Calculated properties

We ran LAK on r2SCAN geometries on a Ga atom (with a share of the trapped electrons; neighbours O at 1.87, 1.89 and 1.92 Å; nearest metal Zn at 2.31 Å; 4.15 Å from the defect) at interstitial H (charge -1; as a hydroxyl; nearest metals Zn at 2.2 Å, Zn at 2.5 Å, Ga at 2.5 Å, Ga at 2.7 Å and Ga at 2.7 Å) in a-GaZnO (Ga:Zn = 2:1) (remark: such values missed their lab check; a learned potential made the glass; the structure isn't a minimum in HSE06; metals trap two of the electrons; includes a lasting rearrangement of the glass) and found that its gallium-71 quadrupolar coupling C_Q is -34.1 MHz and its asymmetry parameter of the nuclear quadrupole interaction is 0.19.

When a Ga atom (bonded to 5 O; 2.83 Å from the defect) at an O vacancy (charge +2; the missing O was bonded to 1 In and 2 Ga; nearest metals Ga at 2.2 Å, Ga at 2.4 Å, Ga at 2.8 Å, Ga at 2.8 Å and In at 2.9 Å) in amorphous In-Ga oxide (In:Ga = 1:5) is calculated with HSE06 on r2SCAN geometries (remark: such values missed their lab check; a learned potential made the glass), the gallium-71 quadrupolar coupling C_Q is 12.5 MHz.